Computed values

structurally rearranged model of a-Si₃N₄ with F and NH species, one impact of a neutral 25 eV H atom, incident along the normal, aimed at a point 0.1 Å from the highest Si atom, on a line that passes 0.69 Å from F 0.6 Å above the top and 0.10 Å from Si 0.8 Å below the top, slab at 0 K by r2SCAN molecular dynamics (remark: one trajectory, not a mean; a learned potential made the glass) -> max. H depth relative to the highest host atom (positive below, negative above) 0.66 Å, projectile–F distance of closest approach 0.77 Å, projectile–H distance of closest approach 2.90 Å, projectile–N distance of closest approach 1.04 Å, projectile–Si distance of closest approach 0.77 Å, highest single-atom silicon recoil energy in the target 1.70 eV